Simulation summary

| Formula | Space group | Method | Mean interatomic distance between lutetium and its 4 nearest neighbouring atoms [Å] |
|---|---|---|---|
| Lu2O4S3Y2 | Amm2 | r²SCAN | 2.204 |